Calculated properties

1. CdRhF6 in R-3: PBEsol (remark: without LO-TO splitting) highest phonon wavenumber at q = 0 (without LO–TO splitting) 591 1/cm
2. V4InSnC2 in P-6m2: PET-MAD-S 1.6 (machine-learned potential) (remark: without LO-TO splitting) highest phonon wavenumber at q = 0 (without LO–TO splitting) 643 1/cm
3. VB4 in Immm: PBEsol (remark: without LO-TO splitting) highest phonon wavenumber at q = 0 (without LO–TO splitting) 886 1/cm
4. Al6As5Sb in P3m1, +3% equibiaxial strain in (0001): r²SCAN (remark: without LO-TO splitting) highest phonon wavenumber at q = 0 (without LO–TO splitting) 378 1/cm
5. SnLi2I6 in R-3: r2SCAN+D3(BJ) (remark: without LO-TO splitting) highest phonon wavenumber at q = 0 (without LO–TO splitting) 242 1/cm
6. Re4S4Te3Se in R3m: PBEsol (remark: without LO-TO splitting) highest phonon wavenumber at q = 0 (without LO–TO splitting) 454 1/cm
7. Cd3Se2Te in Imm2: Stillinger-Weber (force field) (remark: without LO-TO splitting) highest phonon wavenumber at q = 0 (without LO–TO splitting) 250 1/cm
8. NaCl2 in I4/mmm: PBEsol (remark: without LO-TO splitting) highest phonon wavenumber at q = 0 (without LO–TO splitting) 438 1/cm
9. CoMgGe in P4/nmm, +0.75% equibiaxial strain in (001): PBEsol (remark: without LO-TO splitting) highest phonon wavenumber at q = 0 (without LO–TO splitting) 295 1/cm
10. BaGa2Sb in P4mm: PBEsol (remark: without LO-TO splitting) highest phonon wavenumber at q = 0 (without LO–TO splitting) 167 1/cm
11. MgCd2ZnSe4 in Pm, at 0.5 GPa: PBEsol (remark: without LO-TO splitting) highest phonon wavenumber at q = 0 (without LO–TO splitting) 279 1/cm
12. IrPt4 in I4/m, -2% uniaxial strain along [110]: MACE-MPA-0 (machine-learned potential) (remark: without LO-TO splitting) highest phonon wavenumber at q = 0 (without LO–TO splitting) 167 1/cm